W-site Si in amorphous WN, unweighted average over sites | r2SCAN (remark: not checked against measurements; a learned potential made the glass; only 1 site gave a value; sites were chosen for an easy hop of the host's atom) | defect-pair binding energy with a neighbouring V_W (positive: attractive, negative: repulsive): -0.37 eV | vacancy-hop activation energy relative to W self-diffusion (migration barrier difference minus binding energy): -1.02 eV
pristine wurtzite ZnO(10-10), surface Zn atom (bonded to 3 O, and to Si of the adsorbate; 0.3 Å above the adsorbate-free surface's top heavy atom) beside the adsorbed product of the step Si2Cl6 → SiCl3* + SiCl3* (SiCl3 = trichlorosilyl), surface coverage 0.75 nm⁻² | PBEsol ΔSCF on r²SCAN+rVV10 geometries (remark: its lab check passed, but had no case like this; the product may have lower forms) | binding energy offset of the zinc 2p3/2 photoemission peak from the substrate's own peak: 0.77 eV